crystal; symmetry; functional; remark; result
trigonal Pt2Al3; P-3m1, #164; DFT-r2SCAN; not checked against measurements; bulk ballistic conductance per area at 300 K (along [1-210]) 0.484 ×10¹⁵ S/m²
TaN; Fm-3m; PBEsol + non-self-consistent spin-orbit coupling on rescaled r²SCAN geometries; not checked against measurements; bulk ballistic conductance per area at 300 K (along [011]) 1.58 ×10¹⁵ S/m²
cubic osmium monosilicide; Pm-3m, #221; PBEsol + non-self-consistent spin-orbit coupling on rescaled r²SCAN geometries; not checked against measurements; bulk ballistic conductance per area at 300 K (along [10-1]) 0.342 ×10¹⁵ S/m²
hexagonal Al3Ir; P63/mmc, #194; PBEsol on rescaled r²SCAN geometries; not checked against measurements; bulk ballistic conductance per area at 300 K (along [2-1-10]) 0.268 ×10¹⁵ S/m²
Nb3Al; Pm-3n; PBEsol on rescaled r²SCAN geometries; not checked against measurements; bulk ballistic conductance per area at 300 K (along [1-10]) 0.994 ×10¹⁵ S/m²